{"formula": "[Sr(C4H5O6)(H2O)7]⁺ cation in water", "case": "dodecahedral, singlet, ligand bound by 1 carboxyl O, protonated at alcohol O ×2 and carboxyl O; ligand, in any protonation state: L-tartrate", "xc": "ωB97M-V/SMD//B3LYP-D4 with no outer waters", "intrinsic atomic orbital charge on Sr [e]": 1.78, "intrinsic atomic orbital charge on the L-tartrate ligand [e]": -0.84, "mean intrinsic atomic orbital charge per water ligand [e]": 0.01, "intrinsic atomic orbital charge on the most positive H [e]": 0.424}